With HSE06, we obtain for neutral O_i in As5 Ga7 Sb2 (P1, no. 1) (supercell of 28 atoms) a calculated widest DOS gap near the Fermi level EF of 0.865 eV and a calculated occupied-unoccupied gap of 0.865 eV.
Calculations on neutral V_Se (site 1 of 2) in a sheet of Bi1 H1 O6 Se2 (supercell of 30 atoms) with MS1 yield a cell spin magnetic moment of 2 μB and a largest atomic spin magnetic moment of 0.823 μB.
With vdW-DF, we obtain for Bi2Si3O9 (P63/m) a calculated widest DOS gap near the Fermi level EF of 3.724 eV and a calculated occupied-unoccupied gap of 3.724 eV.
Calculations on S1 Se3 Sn1 Ti1 (Cm, no. 8) with optB88-vdW (remark: doubtful) yield an electronic density of states near the Fermi level (within about 0.4 eV) of 0.326 states/eV per atom.
With MACE-MPA-0 (machine-learned potential), we obtain for Ag3 Al3 Co1 (R3m, no. 160) a G_Hill of 29.75 GPa, a modulus of elasticity (Hill average) of 80.72 GPa, a second-order elastic constant C11 of 132.3 GPa, a second-order elastic constant C12 of 78.12 GPa, a second-order elastic constant C13 of 65.16 GPa and a second-order elastic constant C33 of 164.0 GPa.
With r2SCAN, we obtain for HoCuAs2 (P4/nmm) an electronic density of states near the Fermi level (within about 0.2 eV) of 0.301 states/eV per atom, an electron spin polarization in an energy window around EF of -25.35 % and a largest atomic spin magnetic moment of 3.832 μB.
Calculations on Mg1 Pb6 S7 (C2/m, no. 12) with PBEsol yield a lowest zone-centre optic mode frequency (negative when imaginary) of -98.28 cm-1.
Calculations on S1 V2 (P4/nmm, no. 129) with vdW-DF2 yield an electronic density of states near the Fermi level (within about 0.4 eV) of 0.730 states/eV per atom.
With MACE-MPA-0 (machine-learned potential), we obtain for Ag1 Cl3 Na2 (C2/m, no. 12) a G_Hill of 10.75 GPa, a modulus of elasticity (Hill average) of 28.45 GPa, a Poisson's ratio (Voigt–Reuss–Hill average) of 0.324, a polycrystalline longitudinal sound velocity of 3.614 km/s, a transverse acoustic velocity vT in polycrystalline form of 1.846 km/s and a ΘD (elastic) of 217.1 K.
Calculations on the (101) surface of TlSe-type KInS2 (I4/mcm) (12.6 Å film) with HSE06 yield an IP of 5.27 eV.
With HSE06, we obtain for a slab cut parallel to the (100) plane of Sc1 Te4 (thickness ≈ 13 Å, Se substituted for the outermost Te) a calculated band gap of 0.00 eV.
Calculations on C_Si in Mg2 O4 Si1 (P-3m1, no. 164) (substitution level 1/4) with r2SCAN yield a cell length a of 5.906 Å, a lattice parameter c of 4.691 Å, an average bond length at the dopant site (4 nearest neighbors) of 1.431 Å and a change in cell volume per atom of -2.378 %.